{"formula": "reduced-density amorphous InGaZnO₄ (ρ = 5.53 g cm⁻³)", "case": "Ga atom (neighbours O at 1.83, 1.85 and 1.87 Å; H at 1.60 Å; nearest metal Zn at 2.89 Å; 1.6 Å from the defect) at an O vacancy holding one H (charge +1; as H on metal; the missing O was bonded to 1 In and 2 Ga; nearest metals Ga at 1.7 Å, In at 2.2 Å, Ga at 2.5 Å, Zn at 3.0 Å and Ga at 3.5 Å)", "xc": "r²SCAN ΔSCF", "remark": "not checked against measurements; a learned potential made the glass; without the cell's charged background, about 0.2 eV higher per unit of positive charge", "XPS chemical shift ΔEb of the Ga 2p level relative to its mean in the defect-free film [eV]": 0.10}
{"formula": "beta-gallium oxide", "sg": "No. 12", "case": "Al_{Ga}–Gaᵢ pair, charge +1, on the Ga site with 4 O at 1.84 to 1.87 Å, atom: Ga with 4 O at 1.95 to 2.05 Å, 1 Ga at 2.26 Å and 1 Al at 2.60 Å, part of the defect", "xc": "HSE06 ΔSCF on r²SCAN geometries", "remark": "such values missed their lab check, which had only other elements", "Ga 2p core-level binding energy shift relative to the average over Ga sites in the perfect crystal [eV]": -0.40}
{"formula": "amorphous In-Ga-Zn oxide (In:Ga:Zn = 2:1:1)", "case": "Ga atom (neighbours O at 1.81, 1.90 and 1.96 Å; H at 1.62 Å; nearest metal In at 2.99 Å; 1.62 Å from the defect) at an O vacancy holding one H (charge +1; as H on metal; the missing O was bonded to 1 In and 2 Ga; nearest metals Ga at 1.8 Å, In at 2.0 Å, Ga at 2.7 Å, Zn at 3.2 Å and In at 3.3 Å)", "xc": "LAK ΔSCF on r²SCAN geometries", "remark": "not checked against measurements; a learned potential made the glass; without the cell's charged background, about 0.2 eV higher per unit of positive charge", "XPS chemical shift ΔEb of the Ga 2p level relative to its mean in the defect-free film [eV]": 0.33}
{"formula": "GaN (gallium nitride)", "case": "S_{N}–Hᵢ pair, charge 0, atom: Ga with 1 H at 1.61 Å, 3 N at 1.95 to 1.96 Å and 1 S at 2.35 Å, 1.6 Å from the defect", "xc": "PBEsol ΔSCF on r²SCAN geometries", "remark": "such values missed their lab check, which had only other elements", "Ga 2p binding energy shift with respect to the pristine bulk [eV]": -0.38}